Calculated properties

[r2SCAN+rVV10] substrate-free ZrO2 film 8 cation layers thick, cut parallel to the (001) plane of the tetragonal P42/nmc crystal, hkl in the 3.6 × 3.6 × 5.2 Å cell setting, 2 H2O/26 Å² adsorbed on each face (remark: not checked against measurements; it may have no barrier to the lower form; only metastable): interlayer relaxation between cation layers 1 and 2 relative to the bulk (numbered from the surface, averaged over both faces) = -1.2 %, interlayer relaxation between cation layers 2 and 3 relative to the bulk (numbered from the surface, averaged over both faces) = -0.9 %, interlayer relaxation between cation layers 3 and 4 relative to the bulk (numbered from the surface, averaged over both faces) = -0.5 %, interlayer relaxation between cation layers 4 and 5 relative to the bulk (numbered from the surface, averaged over both faces) = -0.3 %
[r2SCAN+rVV10] substrate-free Hf0.5Zr0.5O2 film 2 cation layers thick, cut parallel to the (101) plane of the tetragonal P42/nmc crystal, indexed on a 3.6 × 3.6 × 5.2 Å cell, Hf and Zr in alternate planes, in-plane lattice relaxed, with areas as cut, bare (remark: this method missed its lab check; the film left that phase as it relaxed, and what it became depends on the search): interlayer relaxation between cation layers 1 and 2 relative to the bulk (numbered from the surface, averaged over both faces) = 3.8 %
[r2SCAN+rVV10] Pca2_1 HfO2 (110) slab in vacuum (10 cation layers), polar axis ∥ c, adsorbate-free (remark: this method missed its lab check): interlayer relaxation between cation layers 1 and 2 relative to the bulk (numbered from the surface, averaged over both faces) = -17.3 %, interlayer relaxation between cation layers 2 and 3 relative to the bulk (numbered from the surface, averaged over both faces) = 7.5 %, interlayer relaxation between cation layers 3 and 4 relative to the bulk (numbered from the surface, averaged over both faces) = -4.8 %, interlayer relaxation between cation layers 4 and 5 relative to the bulk (numbered from the surface, averaged over both faces) = 1.9 %, interlayer relaxation between cation layers 5 and 6 relative to the bulk (numbered from the surface, averaged over both faces) = -2.0 %